{"formula": "CoPt₅Zn₄ intermetallic", "sg": "No. 123", "case": "biaxially strained by +1% in the (001) plane, cell otherwise fixed", "xc": "DFT-HSE06", "theoretical energy band gap [eV]": 0.0}
{"formula": "In₂Sb₂B₃N₇", "sg": "No. 44", "case": "in the unit cell of In₂Al₂B₃N₇", "xc": "DFT-HSE06", "theoretical energy band gap [eV]": 0.0}
{"formula": "Al₅SiS₄", "sg": "No. 87", "case": "at 4 GPa", "xc": "DFT (LDA)", "theoretical energy band gap [eV]": 0.0}
{"formula": "TiMoReS6", "sg": "P3m1", "xc": "HISS", "theoretical energy band gap [eV]": 0.0}
{"formula": "CrFeCo4Al2", "sg": "R-3m", "xc": "optB88-vdW", "theoretical energy band gap [eV]": 0.0}
{"formula": "PbCd3S4", "sg": "Pm", "case": "+2.25% biaxial strain in the (001) plane", "xc": "DFT (LDA)", "theoretical energy band gap [eV]": 0.6}
{"formula": "hafnium silicide (HfSi)", "sg": "No. 225", "xc": "DFT-HSE06", "theoretical energy band gap [eV]": 0.0}
{"formula": "Ba3WO6", "sg": "Fm-3m", "case": "at 5 GPa", "xc": "DD-r2SCANH", "theoretical energy band gap [eV]": 4.9}
{"formula": "palladium aluminum germanide (Pd₂AlGe)", "sg": "No. 14", "xc": "HISS+SOC", "theoretical energy band gap [eV]": 0.0}
{"formula": "Bi₂Si₃O₉", "sg": "No. 176", "case": "-1.5% (101̄0) biaxial strain", "xc": "DFT-HSE06", "theoretical energy band gap [eV]": 5.0}
{"formula": "TiP₂O₆F₂", "sg": "No. 147", "case": "at 1.5 GPa", "xc": "CAM-B3LYP", "remark": "doubtful: the step to a band edge, which was taken from another method's bands, may not hold here", "theoretical energy band gap [eV]": 7.6}
{"formula": "molybdenum chromium carbide (Mo₂Cr₂C₃)", "sg": "No. 12", "case": "uniaxial [010] strain of +1.5%", "xc": "DFT-PBEsol", "theoretical energy band gap [eV]": 0.0}
{"formula": "sodium silver thallium fluoride (Na₂AgTlF₆)", "sg": "No. 146", "case": "at 5 GPa", "xc": "DFT-HSE06", "theoretical energy band gap [eV]": 2.8}
{"formula": "Ga₄B₃P₇", "sg": "No. 44", "xc": "DFT-HSE06", "theoretical energy band gap [eV]": 1.4}
{"formula": "La₃CP", "sg": "No. 63", "xc": "DFT-PBEsol", "theoretical energy band gap [eV]": 0.0}
{"formula": "C₄N₅S₃", "sg": "No. 2", "xc": "MN12-SX", "theoretical energy band gap [eV]": 0.0}
{"formula": "scandium nickel indium oxide (Sc₂NiInO₆)", "sg": "No. 146", "xc": "DFT-r2SCAN", "theoretical energy band gap [eV]": 0.0}
{"formula": "AgCuSb₂S₄", "sg": "No. 31", "xc": "DFT-r2SCAN", "theoretical energy band gap [eV]": 1.0}
{"formula": "stibnite Sb₂S₃", "xc": "HSE06+D3(BJ)", "theoretical energy band gap [eV]": 1.8, "measured": "band gap = 1.7 eV (antimonite)"}
{"formula": "ordered Hg₀.₄Zn₀.₆Te", "sg": "No. 160", "xc": "DFT-HSE06", "theoretical energy band gap [eV]": 1.0}
{"formula": "VMnAl₂ intermetallic", "sg": "No. 123", "case": "+1.5% (001) biaxial strain", "xc": "DFT-r2SCAN", "theoretical energy band gap [eV]": 0.0}
{"formula": "HfZr₂Pt₄Bi₄ intermetallic", "sg": "No. 121", "case": "+3.38% [100]/[001] shear strain", "xc": "revPBE0", "theoretical energy band gap [eV]": 1.2}
{"formula": "La2Cu6Al", "sg": "P-3m1", "xc": "SCAN", "theoretical energy band gap [eV]": 0.0}
{"formula": "potassium indium bromide (KInBr₃)", "sg": "No. 148", "case": "in the unit cell of KInCl₃", "xc": "DD-PBE0", "theoretical energy band gap [eV]": 1.8}